Simulation summary

magnesium iridium boride MgIrB (P6̄m2) / r²SCAN / field gradient Vzz (Ir): -9.92 ×10²¹ V/m² / field gradient's asymmetry (Ir): 0.00
palladium iridium telluride Pd₅IrTe₁₂ (C2/m) / r2SCAN+rVV10 / field gradient Vzz (Ir): 10.9 ×10²¹ V/m² / field gradient's asymmetry (Ir): 0.03 / quadrupole coupling size (Ir): 214 MHz / highest NQR line (Ir): 107 MHz
Ir2CuZn8 (Immm) / r²SCAN / field gradient Vzz (Ir): 12.4 ×10²¹ V/m² / field gradient's asymmetry (Ir): 0.98 / quadrupole coupling size (Ir): 245 MHz / highest NQR line (Ir): 141 MHz
SnAuAsTe₃ (P2₁/m) / r2SCAN+rVV10 / field gradient Vzz (Au): -12.6 ×10²¹ V/m² / field gradient's asymmetry (Au): 0.52 / quadrupole coupling size (Au): 167 MHz / highest NQR line (Au): 86.9 MHz
gold iodide AuI (P4₂/ncm) / r2SCAN+rVV10 / field gradient Vzz (Au): -26.5 ×10²¹ V/m² / field gradient's asymmetry (Au): 0.33 / quadrupole coupling size (Au): 350 MHz / highest NQR line (Au): 178 MHz
gold niobium fluoride AuNbF₁₀ (P1̄) / r2SCAN+rVV10 / field gradient Vzz (Au): -15.3 ×10²¹ V/m² / field gradient's asymmetry (Au): 0.26 / quadrupole coupling size (Au): 203 MHz / highest NQR line (Au): 103 MHz
Hf4AuAlC2 (P-6m2) / r²SCAN / field gradient Vzz (Au): -41.2 ×10²¹ V/m² / field gradient's asymmetry (Au): 0.00 / quadrupole coupling size (Au): 545 MHz / highest NQR line (Au): 273 MHz
V-Pt-Ga compound VPtGa (Cmmm) / r²SCAN / field gradient Vzz (Pt): 18.5 ×10²¹ V/m² / field gradient's asymmetry (Pt): 0.72
Fe-Rh-Ir compound FeRhIr₂ (I4/mmm) / r²SCAN / field gradient Vzz (Ir): 4.14 ×10²¹ V/m² / field gradient's asymmetry (Ir): 0.00
manganese aluminum germanide Mn₆AlGe (P4/mmm) / r²SCAN / field gradient Vzz (Al): -0.86 ×10²¹ V/m² / field gradient's asymmetry (Al): 0.00 / quadrupole coupling size (Al): 3.05 MHz / highest NQR line (Al): 0.915 MHz / field gradient Vzz (Ge): -1.97 ×10²¹ V/m² / field gradient's asymmetry (Ge): 0.00
PuIr2 (Fd-3m) / r²SCAN / field gradient Vzz (Ir): -24.8 ×10²¹ V/m² / field gradient's asymmetry (Ir): 0.00 / quadrupole coupling size (Ir): 489 MHz / highest NQR line (Ir): 245 MHz
La6RuAu2 (P21/c) / r²SCAN / field gradient Vzz (Au): -12.5 ×10²¹ V/m² / field gradient's asymmetry (Au): 0.99
rubidium protactinium iridium oxide RbPaIrO₆ (Imma) / r²SCAN / field gradient Vzz (Ir): 11.4 ×10²¹ V/m² / field gradient's asymmetry (Ir): 0.20
Sr-Pt-Au compound Sr₅PtAu (P2₁/m) / r²SCAN / field gradient Vzz (Pt): 4.90 ×10²¹ V/m² / field gradient's asymmetry (Pt): 0.88 / field gradient Vzz (Au): -10.2 ×10²¹ V/m² / field gradient's asymmetry (Au): 0.00 / quadrupole coupling size (Au): 135 MHz / highest NQR line (Au): 67.5 MHz
Sc-Au-Zn-Ga compound ScAu₂Zn₂Ga (P3̄m1) / r²SCAN / field gradient Vzz (Au): 17.5 ×10²¹ V/m² / field gradient's asymmetry (Au): 0.00 / quadrupole coupling size (Au): 232 MHz / highest NQR line (Au): 116 MHz
LaPt2 (P6/mmm) / r²SCAN / field gradient Vzz (Pt): 17.7 ×10²¹ V/m² / field gradient's asymmetry (Pt): 0.00